Computed values

Formula, Space group, Case, Method, Remark, Result
CuCN (copper(I) cyanide), R3m, -, PET-MAD-S 1.6+D3(BJ) (machine-learned potential), -, lowest optical phonon at the zone centre (negative if imaginary) 187.6 cm⁻¹
ZnAlAsSe, R3m, -, PBEsol, -, lowest optical phonon at the zone centre (negative if imaginary) 60.63 cm⁻¹; mean lattice thermal conductivity at 300 K 17.33 W/(m K); lattice thermal conductivity across the c axis at 300 K 18.21 W/(m K); mean lattice thermal conductivity at 300 K with a single isotope of each element 18.08 W/(m K)
Rb2TiF4Cl2, C2/m, -, r²SCAN, doubtful: two programs disagree under PBEsol, lattice constant a 12.10 Å
ordered AlOI0.75Br0.25, Cm, -, BEEF-vdW, -, energy of formation -1.93 eV/atom
ScZr3, Pmm2, -, MACE-MPA-0 (machine-learned potential), -, energy of formation -0.02 eV/atom
Rb2MnCl4Br2, I4/mmm, -, r²SCAN, -, lowest optical phonon at the zone centre (negative if imaginary) 34.35 cm⁻¹
Mg4SSeTe2, P3m1, -, PBEsol, -, elastic constant C13 30.57 GPa; elastic constant C33 64.21 GPa; elastic constant C44 10.87 GPa; Poisson's ratio (Hill average) 0.360; longitudinal speed of sound in a polycrystal 4.193 km/s; transverse speed of sound in a polycrystal 1.960 km/s
CsMg2Cd2P3, P4mm, -, PBEsol, doubtful: two programs disagree under PBEsol, mean electron mass 0.30 m_e
Sc4InAlN6, Amm2, -, PET-OMat-S (machine-learned potential), -, lowest optical phonon at the zone centre (negative if imaginary) -146.7 cm⁻¹
TiAuGa, F-43m, -, PBEsol, -, energy of formation -0.43 eV/atom
AuCuInGaTeSe3, P1, -, PBEsol, -, density 6.625 g/cm³; mean distance to the nearest neighbour 2.466 Å; lattice constant a 5.902 Å; lattice constant b 5.912 Å; lattice constant c 7.129 Å; mean distance from Te to its 4 nearest neighbours 2.653 Å
Ba3P2O8, R-3m, shear strain of +4.5% between the [1-100] and [11-20] directions, r²SCAN, -, energy relative to the unstrained cell 3.151 meV/atom; shear stress 1.526 GPa